Calculated properties

We ran HISS on K2HOBr (space group P21/m, no. 11) and found that its computed smallest direct gap is 5.799 eV.

When the (010) surface of Sr3Al2Sn4 (space group C2/m) (4.5 Å film) is calculated with HSE06, the computed smallest direct gap is 0.261 eV.